First-principles data

When trigonal As2Pb6S11 [P-3] is calculated with r²SCAN, the formation enthalpy is -0.3 eV atom⁻¹.